## AuAl2 in Fm-3m, dissolved La, rich limits set by the pure elements or spontaneous vacancies, ignoring other compounds
optB86b-vdW on r2SCAN geometries results
remark: the same calculation in r2SCAN missed its lab check; this route is in doubt
activation energy for Al-vacancy-mediated diffusion at equilibrium under Au-rich conditions, referenced to the most stable site: 0.55 eV
equilibrium Ea for Al-vacancy-assisted diffusion from the ground-state site, Al-rich: 1.21 eV

## Ni2Al3 in No. 164, Pt in solid solution, chemical potentials bounded by the elemental phases or spontaneous vacancy formation, competing compounds not considered
PBEsol on r2SCAN geometries results
remark: the same calculation in r2SCAN missed its lab check; this route is in doubt
activation energy for Al-vacancy-mediated diffusion at equilibrium under Ni-rich conditions, referenced to the most stable site: 3.20 eV
equilibrium Ea for Al-vacancy-assisted diffusion from the ground-state site, Al-rich: 6.82 eV

## ScAl in No. 221, Bi in solid solution, chemical potentials bounded by the elemental phases or spontaneous vacancy formation, competing compounds not considered
optB86b-vdW on r2SCAN geometries results
remark: the same calculation in r2SCAN missed its lab check; this route is in doubt
activation energy for Al-vacancy-mediated diffusion at equilibrium under Sc-rich conditions, referenced to the most stable site: 2.57 eV
equilibrium Ea for Al-vacancy-assisted diffusion from the ground-state site, Al-rich: 3.52 eV

## niobium trialuminide (NbAl3) in No. 139, Ir in solid solution, chemical potentials bounded by the elemental phases or spontaneous vacancy formation, competing compounds not considered
RPBE on r2SCAN geometries results
remark: the same calculation in r2SCAN missed its lab check
activation energy for Al-vacancy-mediated diffusion at equilibrium under Nb-rich conditions, referenced to the most stable site: 3.44 eV
equilibrium Ea for Al-vacancy-assisted diffusion from the ground-state site, Al-rich: 5.27 eV